Computed values

We ran LDA on TiGe in #166 and found that its density of states within about 0.2 eV of the Fermi level is 0.857 states/eV per atom.